First-principles data

pristine W(110), reaction Si2Cl6 → Si2Cl3* + Cl* + Cl* + Cl* (in which further bonds part too), 1.13 nm² cell | RPBE//r²SCAN+rVV10 (remark: not checked against measurements; other bonds change too) | reaction energy (from the separated reactants to the adsorbed products, with the surface annealed) -3.68 eV
H-loss channel forming SbHCl⁻ in DEA to gaseous SbH2Cl | CCSD(T)//ωB97X-D3(BJ) (remark: not checked against measurements) | thermochemical threshold energy at 0 K 1.04 eV
the gas-phase dissociative electron attachment e⁻ + HfF4(PH3) → HfF3(PH3)⁻ (as loosely held pieces) + F | ωB97M-V//ωB97X-D3(BJ) (remark: not checked against measurements) | thermochemical threshold energy at 0 K 5.98 eV
gas-phase reaction V(NtBu)(OMe)3 → V(NtBu)(OMe)2 + OMe | a collision-limit estimate on CCSD(T)//PBE0-D3(BJ) (remark: not checked against measurements) | log10 of an upper bound on the high-pressure rate constant in s⁻¹ (200 °C) -21.3 | log10 of an upper bound on the high-pressure rate constant in s⁻¹ (300 °C) -14.2 | log10 of an upper bound on the high-pressure rate constant in s⁻¹ (400 °C) -9.2
unsupported (-111) nanosheet comprising 6 cationic layers of m-Hf0.5Zr0.5O2 (P21/c), Hf and Zr in alternate planes, bare, doped with 2 Y for Hf and 1 O vacancy per 44 Å² cell, dopants in the outermost cation layer | r²SCAN on r²SCAN+rVV10 geometries (remark: the same calculation in r2SCAN+rVV10 missed its lab check) | segregation energy from the film's middle (negative if favorable) -1.085 eV per Y
amorphous Al2O3 surface bearing 7.2 OH groups per nm², reaction [C2H5S]* + Mo(CO)6 → [C2H5S]Mo(CO)5* + CO at a full inhibitor layer of ethanethiol (bound by EtSH + OH* → C2H5S* + H2O; 4.5 per nm²), 1.11 nm² cell, gas at 10 Pa | transition-state theory on r²SCAN+rVV10 (remark: not checked against measurements; one patch of a glass that a learned potential made; the slab has a lower form; with estimated vibrations) | log10 of the net rate per site in s⁻¹, ignoring competing reactions (150 °C) -9.3 | log10 of the net rate per site in s⁻¹, ignoring competing reactions (250 °C) -7.4 | log10 of the net rate per site in s⁻¹, ignoring competing reactions (350 °C) -6.2
bare monoclinic ZrO2(-111), F atom (bonded to Zr of the surface) of reacted ClF3 (split into ClF (on O and Zr) and 2 × F (on Zr)), coverage 0.75 per nm² | r²SCAN on r²SCAN+rVV10 geometries (remark: other products may be lower) | Bader charge of F (ground state) -0.72 e | Bader charge of F (with the core hole, counting its charge) 0.02 e | adsorbate's gain of Bader electrons with the core hole (which overstates the charge transfer) 0.30
hexagonal GaN, point defect Ge_Ga, with the pure elements as reservoirs | r²SCAN with HSE06 band edges (remark: not checked against measurements) | formation energy with Fermi level in mid gap 0.46 eV | most stable charge with Fermi level in mid gap 1 e
gas-phase dissociation Ru(cod)(CO) → Ru(cod) + CO, cod: 1,5-cyclooctadiene | ωB97M-V//ωB97X-D3(BJ) (remark: not checked against measurements; far from the other functionals) | bond dissociation energy at 0 K 1.50 eV
the reaction Sc(CH3)Cl2* → ScCl2* + CH3* on Al/Sc-terminated Al3Sc(111) | optB88-vdW//rev-vdW-DF2 (remark: the same calculation in rev-vdW-DF2 missed its lab check) | activation barrier from the adsorbed reactant 0.61 eV
interstitial oxygen in amorphous InGaZnO4, at a site where it rests at charge 0 as a peroxide ion, with O bonded to In at 2.15 Å, Ga at 2.20 Å, In at 2.30 Å, and O bonded to Ga at 1.95 Å, Zn at 2.13 Å | HSE06 (relaxed in HSE06) (remark: a learned potential made the glass; not checked against measurements, and a related check on crystals missed; one site in one model; includes a lasting rearrangement of the glass) | effective correlation energy U -1.39 eV
unsupported (100) thin film of fluorite-structured CeO2 (Fm-3m) with 8 cation layers, bare | HSE06 on r²SCAN+rVV10 geometries (remark: not checked against measurements) | surface energy (mean of both faces) 1.55 J/m² | energy relative to the bulk cubic (fluorite, Fm-3m) phase 355.2 meV per cation | magnitude of the difference between its faces' vacuum levels 0.01 eV
isolated As⁰–Rb⁰ atom pair, lowest electronic state found | scalar-relativistic r²SCAN | energy of the next electron configuration found above the lowest (0.4 Å apart) 0.61 eV | energy of the next electron configuration found above the lowest (0.7 Å apart) 0.24 eV | energy of the next electron configuration found above the lowest (0.8 Å apart) 0.97 eV | energy of the next electron configuration found above the lowest (2.2 Å apart) 0.11 eV | energy of the next electron configuration found above the lowest (2.4 Å apart) 0.62 eV | energy of the next electron configuration found above the lowest (2.6 Å apart) 0.31 eV
AlF3 adsorbed on the Al/Rh-terminated RhAl(110) surface | RPBE//rev-vdW-DF2 (remark: the same calculation in rev-vdW-DF2 missed its lab check on binding energies) | harmonic free energy of adsorption at 10 Pa (200 °C) -0.07 eV | harmonic free energy of adsorption at 10 Pa (300 °C) 0.18 eV | harmonic free energy of adsorption at 10 Pa (400 °C) 0.44 eV
amorphous Ga-Zn oxide (Ga:Zn = 1:2), Zn atom (bonded to 5 O; to 4 O without the defect; 3.47 Å from the defect) at interstitial H (charge -1; as a hydroxyl; nearest metals Ga at 2.3 Å, Zn at 2.4 Å, Ga at 2.7 Å, Ga at 2.8 Å and Zn at 2.9 Å) | r2SCAN (remark: such values missed their lab check; a learned potential made the glass; metals trap two of the electrons, and in HSE06 such forms are almost never as stable as charge +1) | quadrupole coupling C_Q of ⁶⁷Zn -17.0 MHz | field-gradient asymmetry η 0.70
bixbyite In2O3 [Ia-3], Cu on In's site, charge -1, spin 1/2, on the In site with 6 O at a mean 2.19 Å, about C2 symmetry, nucleus: In with 6 O at 2.13 to 2.27 Å, 3.41 Å from the atom with the most spin, mean of 2 alike | r²SCAN on HSE06 geometries (remark: the isotropic part lacks core polarization) | isotropic ¹¹⁵In hyperfine coupling a -17.2 MHz | axial ¹¹⁵In hyperfine coupling b (A∥ = a + 2b) 0.24 MHz
tellurium-doped InAs (F-43m) with a dopant concentration of 6.6×10²⁰ atoms/cm³ (3.7% of the arsenic replaced), periodic array of neutral dopants, at the undoped r2SCAN+rVV10 lattice, no spin-orbit coupling | LAK on r²SCAN geometries (remark: not checked against measurements) | Fermi level above the conduction band edge (undoped host with as many electrons in rigid bands) 1.214 eV | density of states at the Fermi level (undoped host with as many electrons in rigid bands) 3.6e+21 per eV per cm³
reactant complex of the gas-phase abstraction Ni(dmap)2 + H → Ni(CH3N(CH3)CHCH(CH3)O)(dmap) + H2, doublet; dmap: 1-dimethylamino-2-propoxide | ωB97X-D3(BJ) | entropy at 298 K and 1 bar relative to the separated reactants -88.0 J/(mol K) | Ni-H distance (additional bond between the two reactants) 1.44 Å | Ni-H Mayer bond order (additional bond between the two reactants) 0.92 | total Hirshfeld charge on the first reactant's atoms 0.03 e | net spin population on the first reactant's atoms 0.98
P21/c monoclinic phase of HfO2 with Al dopants at 6.25% of cation sites and charge-neutralizing O vacancies at 1.56% of sites, clamped to the polar phase's (001) plane at -2% biaxial strain, in its own lowest orientation, one quasi-random Hf30Al2O63 cell | r²SCAN+rVV10 | volume per cation site 33.03 Å³ | mean in-plane stress (positive if tensile) -8.5 GPa
aq. reaction producing P(O)(OH)2(OSiH3) + SiH3(OH) from H3PO4 + SiH3(OSiH3), undissociated molecules at 1 mol/L in pure water, no explicit solvent | LC-ωPBE-D3(BJ)/SMD//B3LYP-D4 (remark: checked against only a few measurements) | Gibbs energy of reaction at 25 °C 8.0 kJ/mol
fourth transition state in the aqueous cleavage of the Ge-O bond of Ge(OH)3-OSiH3 (a cluster model of SiGe's oxide) by two HF, 3 further explicit waters, etchant at 1 mol/L, its parts already together, associative path; at this point: H transfer | B3LYP-D4/C-PCM | Ge-O distance (bond to the leaving group) 1.937 Å | magnitude of the imaginary frequency 390 cm-1
Ru2Si [Pnma, #62], unsupported (010) film with a thickness of 0.4 nm, made, 2 atomic layers | r2SCAN (remark: not checked against measurements) | excess energy over the bulk crystal (0 K) 0.959 eV/atom | excess energy per nominal surface area (0 K) 2.36 J/m²
gaseous Hf(NHMe)4, name: tetrakis(methylamido)hafnium | ωB97M-V//ωB97X-D3(BJ) (remark: not checked against measurements) | vertical ionization energy 8.10 eV | adiabatic ionization energy 7.40 eV
amorphous In-Ga-Zn oxide (In:Ga:Zn = 2:1:3), O atom (bonded to 1 In, 1 Ga and 1 Zn at 1.84 to 2.14 Å), defect-free, quenched sample 1 | LAK on r²SCAN geometries (remark: such values missed their lab check; a learned potential made the glass) | quadrupole coupling C_Q of ¹⁷O 4.34 MHz
the reaction AlCpI2* → AlCpI* + I* on Al/Ir-terminated IrAl(110) | optB88-vdW//rev-vdW-DF2 (remark: the same calculation in rev-vdW-DF2 missed its lab check; no saddle was found on the path) | energy of the proposed path's top above the adsorbed reactant 0.29 eV | energy of the proposed path's top relative to the gas-phase reactant -3.14 eV
hydroxylated monoclinic HfO2 (-111) facet with 2.3 terminal OH and 2.3 μ-OH groups per nm², surface O atom (bonded to 2 Hf, and to Hf of the adsorbate; 0.6 Å below the adsorbate-free surface's top heavy atom) beside the adsorbed product of the step O-H* + (O)2Hf(NMe2)2* → (O)3Hf(NMe2)* + HNMe2 (earlier: Hf(NMe2)4 binds at O-H and loses NMe2 as HNMe2, then the grafted group loses NMe2 as HNMe2 to another O-H), coverage 0.76 per nm² | PBEsol ΔSCF on r²SCAN+rVV10 geometries (remark: its lab check passed, but had no case like this; the product may have lower forms) | core-level O 1s binding energy (from the vacuum level of the adsorbate-free surface, calibrated to one measured line) 535.29 eV | core-level O 1s binding-energy shift (relative to the substrate's own line) -0.06 eV
Ti2AlN [P63/mmc, #194], point defect Co_Al | PBEsol on r²SCAN geometries (remark: not checked against measurements) | solution energy (against bulk Co and bulk Al) 1.24 eV
thermal ALD of NiSi2 on Si-terminated NiSi2(111) from Ni(dmap)2, then SiH3Cl, doses: 10 Pa for 2 s then 100 Pa for 10 s, with 5 s purges, dmap: 1-dimethylamino-2-propoxide | a mean-field microkinetic model on r²SCAN+rVV10//rev-vdW-DF2 (worse than guessing on published processes) (remark: this model missed its lab check; growth from the precursor alone may be false; the model has no sink for the precursor's carbon, so any that stays limits growth; saturation is unsure, as dense layers rebuild the surface; no growth of NiSi2, with solid SiO2 favoured; that may be false, as this functional puts deposition too far uphill) | net Ni growth per cycle (100 °C) 0.00 atoms/nm² | net Si growth per cycle (100 °C) 0.00 atoms/nm² | net Ni growth per cycle (400 °C) 0.00 atoms/nm² | net Si growth per cycle (400 °C) 0.00 atoms/nm²
isolated H⁰–Bi⁰ atom pair, lowest electronic state found, relative to the separate atoms | scalar-relativistic ωB97M-V (remark: not checked against measurements; lacks spin-orbit coupling, which matters here) | interaction energy (1.1 Å apart) 6.293 eV | interaction energy (1.2 Å apart) 2.823 eV | interaction energy (1.3 Å apart) 0.578 eV | interaction energy (1.4 Å apart) -0.842 eV | interaction energy (1.5 Å apart) -1.702 eV
Cl_O defect in a-In-Zn-O (In/Zn = 1/2), at an O site originally bonded to Zn at 2.02 Å, Zn at 2.04 Å, In at 2.09 Å, In at 2.16 Å | HISS (remark: a learned potential made the glass; not checked against measurements; one site in one model) | transition level below conduction band (+1/-1) -0.97 eV
Ag solute at the Σ19 (116)/[1-10] symmetrical tilt grain boundary of bcc Mo, one solute atom per 0.61 nm² | PBEsol (remark: only its sign in r2SCAN was checked against measurements) | Rice-Wang change in the work of separation per solute atom (negative if embrittling) (solute left where the cleavage finds it) -0.69 eV
silicon (100)-(2×1) with a single fluorine on each dimer atom, etch step (*Si)2(*SiF)SiF → the surface without it + SiF2(g) (SiF2 leaving, with its neighbour's F), 1.18 nm² cell | RPBE//r²SCAN+rVV10 (remark: r2SCAN+rVV10 missed its lab check on barriers; for the first to leave a perfect terrace; the products lie above the transition state; the saddle covers only part of the step) | activation barrier 1.92 eV